First-principles data

## GaZn2AgS4 (I-42m)
r2SCAN results
enthalpy of formation: -0.80 eV atom⁻¹

## SnTi2Sc (Cmcm), face: (1 3 1)
r2SCAN results
surface energy of the most stable (131) termination: 1.50 J m⁻²

## ordered Ba0.75Sr0.25Ag (100) (Pm)
r2SCAN results
E_surf: 0.47 J m⁻²

## ThOSe (P4/nmm), (001) surface
r2SCAN+rVV10 results
electron affinity (semilocal DFT): 5.04 eV
semilocal ionisation potential IP = E_vac − EV: 6.18 eV

## Rh2LiAs (100) (Fm-3m)
r2SCAN results
workfunction: 3.52 eV

## NbCaB4 (P6/mmm)
r2SCAN results
net magnetization: 0.00 μB/atom

## Zn2NaF6 (P-31m)
r2SCAN results
bulk modulus: 46 GPa

## indium vanadate (InVO4) (I-4)
r2SCAN+rVV10 results
shear modulus G: 4 GPa
Young's modulus: 10 GPa

## RePt8 (I4/mmm)
r2SCAN results
enthalpy of formation: -0.05 eV atom⁻¹

## AgBiF4 (I41/amd)
an optimally tuned hybrid with spin-orbit coupling results
calculated band gap Eg: 6.46 eV

## Nb2O3 (P6322)
r2SCAN results
enthalpy of formation: -2.48 eV atom⁻¹

## NbNiSi (Pnma), (112) surface, no spin
r2SCAN+rVV10 results
workfunction: 4.66 eV

## MgCu6Al6 (Immm), (001) surface
r2SCAN results
ΔE_H* (r2SCAN): -0.268 eV

## ordered TiGe0.25Si0.75 (P2_1/m)
PBEsol results
volume: 14.8 A^3/atom

## Sn2AuCo (P-3m1)
r2SCAN+rVV10 results
enthalpy of formation: -0.06 eV atom⁻¹

## SnAgCe (P6_3mc)
r2SCAN results
enthalpy of formation: -0.65 eV atom⁻¹

## InAu5Cu2 (I4/mmm), neutral Cu-site vacancy
r2SCAN results
vacancy-induced Δμ_tot: 0.00 μB

## Na4TeO5 (P-1), neutral O vacancy, O-rich
r2SCAN results
E_f: 3.04 eV

## GaZr16Si7 (I422)
r2SCAN results
net magnetization: 0.00 μB/atom

## SnZnAg2SeS3 (Cm)
the study of doping limits (r2SCAN, against HSE06's band edges) results
CBM energy minus n-type Fermi-level pinning energy: 0.132 eV
p-type dopability limit above the valence band edge: -0.01 eV

## GaFe3Si2 (P6/mmm), neutral Fe-site vacancy, μ_Fe at the Fe-rich limit
r2SCAN results
E_f: 1.86 eV

## UFeRh2 (P4/mmm)
r2SCAN results
enthalpy of formation: -0.50 eV atom⁻¹

## ZnMnSnO4 (P4122), (001) surface
r2SCAN+U results
E_surf: 1.22 J m⁻²

## Zn2BaO3 (Cmcm)
r2SCAN results
net magnetization: 0.00 μB/atom